compound  symmetry  case  method  remark  surface energy [J/m²]  observed
FeNiSnZn(1 1 0)  #99  4.3 Å slab  WC  doubtful: it includes the strain energy of another functional's geometry  1.20  -
HfO4Si(0 1 0)  #65  9.8 Å slab  PBEsol  -  1.53  -
PtTe(10-11)  #166  13.5 Å slab  SevenNet-l3i5 (machine-learned potential)  -  0.72  -
Mg2Zn3S5  R3m  (11-20) surface, 3.9 Å film  PET-MAD-S 1.6 (machine-learned potential)  -  0.48  -
B2CoW2(1 0 0)  #71  6.3 Å slab  LDA  doubtful: it includes the strain energy of another functional's geometry  4.35  -
B20 CoGe(0 0 1)  -  6.9 Å slab  PBEsol  -  1.60  -
FeGa3(0 0 1)  #136  13.1 Å slab  AM05  doubtful: it includes the strain energy of another functional's geometry  2.00  -
tetragonal O2Zr(1 0 0)  -  5.4 Å slab  LDA  doubtful: it includes the strain energy of another functional's geometry  1.99  O2Zr (tetragonal, P42/nmc): mean surface energy 0.9 J/m² (powder, nanostructure, surface enthalpy, nanocrystalline, area from XRD crystallite size, oxide melt solution calorimetry)
corundum-type O3Ti2(0001)  -  9.3 Å slab  PBEsol  doubtful: it includes the strain energy of another functional's geometry  1.79  -
CoNiPt(0 0 1)  #10  19.2 Å slab  EAM (force field)  -  2.56  -
BeCdHgSe3(11-20)  #156  4.1 Å slab  r2SCAN  -  0.16  -
tetragonal GeO2(1 1 0)  -  6.3 Å slab  PBEsol  doubtful: it includes the strain energy of another functional's geometry  0.94  -
3C-Ag(1 1 1)  -  9.6 Å slab  PBE  -  0.72  Ag (Fm-3m): mean surface energy 1.14 J/m² (crystal-vapor)
Al3Rh(1 1 0)  #123  10.1 Å slab  PBEsol  -  1.68  -
MgSc2GeO6  P21/c  (010) surface, 10.6 Å film  PET-OMAD-S (machine-learned potential)  -  1.49  -
Fe4Ni(0 1 0)  #69  4.0 Å slab  PBEsol  doubtful: it includes the strain energy of another functional's geometry  2.95  -
Al2Pd(3 1 1)  #225  7.1 Å slab  PET-MAD-S 1.6 (machine-learned potential)  -  1.69  -
monoclinic NiO4W(0 0 1)  -  9.9 Å slab  PBE  -  0.88  -
K2PdAs2  Cmcm  (100) surface, 9.9 Å film  PET-MAD-S 1.6 (machine-learned potential)  -  0.38  -
w-BN(10-10)  -  19.9 Å slab  non-SCC DFTB+LJ (tight binding)  -  1.17  -
MgZn2S3  Cc  (010) surface, 17.2 Å film  MACE-MPA-0 (machine-learned potential)  -  0.50  -
B20 GaPt(0 0 1)  -  5.0 Å slab  r2SCAN  -  1.12  -
CuO3Sr2(1 0 0)  #71  3.6 Å slab  PET-OMat-S (machine-learned potential)  -  0.81  -
fcc Mg(3 1 1)  -  5.4 Å slab  PBEsol+D3(BJ)  doubtful: it includes the strain energy of another functional's geometry  1.03  Mg (P63/mmc): mean surface energy 0.79 J/m²
Co4Pd  Immm  (010) surface, 7.1 Å film  PBE  -  2.19  -
Ga2AlAs2Sb  Imm2  (100) surface, 6.3 Å film  PBE  -  0.58  -
Al2Cu3Ni3(11-20)  #166  8.1 Å slab  PBE  -  1.63  -
orthorhombic P2W(0 1 0)  -  16.7 Å slab  BLYP  -  0.96  -
Cd2ClP3(0 0 1)  #15  15.1 Å slab  PBEsol  doubtful: it includes the strain energy of another functional's geometry  0.88  -
HfPtS2Se2(1 1 0)  #44  15.8 Å slab  r2SCAN  doubtful: it includes the strain energy of another functional's geometry  0.55  -
CuBiSCl2  Cmcm  (100) surface, 4.0 Å film  r2SCAN+D3(BJ)  doubtful: it includes the strain energy of another functional's geometry  0.32  -
ordered Ga0.8Al0.2N(1 0 0)  #82  10.6 Å slab  PBE  doubtful: it includes the strain energy of another functional's geometry  3.30  -